Task: estimate the HSE06-D3(BJ)//r2SCAN+rVV10 result for the reaction GeH4(g) → GeH3* + H* (dissociative adsorption) at the two atoms of one dimer (bare Si and bare Si) on clean Si(001)-(2×1) under −3.0% biaxial strain (2.22 nm² surface cell) (remark: r2SCAN+rVV10 missed its lab check on barriers).
Answer: ΔE‡ (from the adsorbed state) 0.41 eV, E$_{TS}$ relative to separated reactants -0.16 eV and reverse barrier height E$_b$,rev 2.26 eV

Q: What does rev-vdW-DF2//r2SCAN+rVV10 give for the etch step (*O)3SiH + HF(g) + NH3(g) → (*O)3SiF + H2(g) + NH3(g) (HF replacing H, with NH3 as the proton's relay) on α-cristobalite SiO2(101) with 4.9 Si-H per nm² (1.63 nm² surface cell) (remark: r2SCAN+rVV10 missed its lab check on barriers; a higher saddle may lie on the way; the saddle covers only a later part of the step)?
A: The barrier height ΔE‡ above the adsorbed pre-reaction complex is 0.65 eV and the TS energy relative to isolated reactants is -0.25 eV.